DFT-HSE06 predicts that Pb2OI2 (Ibam) has a calculated band gap of 2.79 eV.
r²SCAN+rVV10 gives YCoSn (P-62m) a volume of 19.8 Å³ per atom.
r²SCAN+U predicts that RbCuFeF7 (P21/c) has an energy of formation of -2.38 eV per atom.
DFT-r2SCAN predicts that Fe2Pt (I41/amd) has a density of 12.69 g/cm³, an energy above competing phases of 34 meV/atom, a cohesive energy of 5.22 eV/atom and a states at Fermi level of 0.64 per eV per atom.
DFT-r2SCAN predicts that Cs5AuSn4 (P21) has a density of 4.70 g/cm³, an energy above competing phases of 40 meV/atom and a cohesive energy of 2.36 eV/atom.
r²SCAN+U predicts that TlFeO2 (R3) has a largest atomic moment of 3.72 μB, a magnetisation of 0.00 T and a lead of parallel spins over the best other order of -262 meV per magnetic atom.
r²SCAN+U predicts that Li2Co3F12 (P1) (remark: the magnetic order is undecided) has a net moment of 0.06 μB per atom.
r²SCAN+rVV10 gives Tl2Au2ThTe4 (I-42d) a density of 9.72 g/cm³ and a cohesive energy of 3.74 eV/atom.
DFT-r2SCAN gives Gd2C (digadolinium carbide) (Fd-3m) a shear modulus of 26 GPa and a Young's modulus of 68 GPa.
DFT-r2SCAN gives Ca2Cu2ZnSi3 (Amm2) a density of 4.15 g/cm³, an energy above competing phases of 29 meV/atom, a cohesive energy of 3.87 eV/atom and a states at Fermi level of 0.38 per eV per atom.
DFT-r2SCAN predicts that CdNb2O6 (cadmium metaniobate) (Pbcn) has a volume of 12.5 Å³ per atom.
r²SCAN+rVV10 gives SrZnIn2Se4 (Cmc21) a net moment of 0.00 μB per atom.
DFT-PBE gives HfZrPd (Fmmm) a bulk modulus of 128 GPa.
DFT-r2SCAN predicts that Au3Zn (P4/mbm) has an energy of formation of -0.12 eV per atom.
r²SCAN+rVV10 gives Cs2Hg3Te4 (P42/mcm) (spin-restricted) a bulk modulus of 20 GPa.
r²SCAN+U+rVV10 gives K2NiMnCl6 (P21/c) a largest atomic moment of 4.43 μB, a magnetisation of 0.00 T and a lead of parallel spins over the best other order of -76 meV per magnetic atom.
DFT-PBE predicts that Sc3Sn (Pm-3m) has a density of 4.56 g/cm³, an energy above competing phases of 23 meV/atom, a cohesive energy of 4.32 eV/atom and a states at Fermi level of 1.01 per eV per atom.
DFT-PBEsol gives NpCoB4 (Pbam) an energy of formation of -0.45 eV per atom.
r²SCAN+rVV10 gives Na2SnO3 (disodium tin trioxide) (C2/c) a volume of 11.9 Å³ per atom.
r²SCANh predicts that Li3Al3Se4S2 (Pna21) has a net moment of 0.00 μB per atom.
DFT-r2SCAN predicts that Rh14B5 (Cm) has a volume of 11.9 Å³ per atom.
DFT-r2SCAN predicts that LaAuSn (P-62m) (spin-restricted) has a shear modulus of 27 GPa and a Young's modulus of 71 GPa.
DFT-HSE06 gives Pd3S4Br2 (C2/m) a calculated least direct gap of 1.59 eV.
DFT-HSE06 predicts that Cs2AuAs (Cmcm) has a calculated least direct gap of 1.57 eV.